First-principles data

| compound | space group | case | theory | remark | result |
|---|---|---|---|---|---|
| hexagonal boron nitride | - | boron vacancy (V_B), at the measured lattice, charge -2, spin 1/2, about Cs symmetry, nucleus: B with 3 N at 1.40 to 1.49 Å, 1.4 Å from the atom with the most spin, mean of 2 alike | r2SCAN on HSE06 geometries | - | quadrupole coupling eQVzz/h of ¹¹B 3.48 MHz; net spin on the atom (in its Voronoi cell) 0.009 electrons |
| 4H-silicon carbide | - | defect pair of boron substituting for carbon and boron substituting for silicon (B_C–B_Si), 4H polytype, charge -1, spin 1/2, on the hexagonal site of Si and the quasi-cubic site of C, about Cs symmetry, nucleus: B with 3 Si at 1.93 to 1.94 Å and 1 B at 2.05 Å, part of the defect and with the most spin | r2SCAN on HSE06 geometries | - | quadrupole coupling eQVzz/h of ¹¹B 2.40 MHz; net spin on the atom (in its Voronoi cell) 0.367 electrons |
| β-silicon nitride | P63/m | defect pair of boron substituting for silicon and phosphorus substituting for silicon (B_Si–P_Si), charge +1, spin 1/2, about C1 symmetry, nucleus: B with 4 N at 1.56 to 1.71 Å, part of the defect, 1.71 Å from the atom with the most spin | DD-PBE0 on HSE06 geometries | the sign means little, as η is near 1 | quadrupole coupling eQVzz/h of ¹¹B -1.05 MHz |
| zinc-blende SiGe | - | defect pair of boron substituting for silicon and a silicon vacancy (B_Si–V_Si), an ordered alloy, charge 0, spin 1/2, about Cs symmetry, nucleus: B with 4 Ge at 2.07 to 2.18 Å, part of the defect, 6.01 Å from the atom with the most spin | r2SCAN on HSE06 geometries | - | quadrupole coupling eQVzz/h of ¹¹B 0.53 MHz; net spin on the atom (in its Voronoi cell) 0.006 electrons |
| Si (silicon) | - | defect pair of a substitutional boron atom and an iron interstitial defect (B_Si–Fe_i), charge +1, spin 2, about Cs symmetry, nucleus: B with 4 Si at 2.10 to 2.17 Å and 1 Fe at 2.17 Å, part of the defect, 2.17 Å from the atom with the most spin | r2SCAN on HSE06 geometries | - | quadrupole coupling eQVzz/h of ¹¹B -0.59 MHz; net spin on the atom (in its Voronoi cell) 0.080 electrons |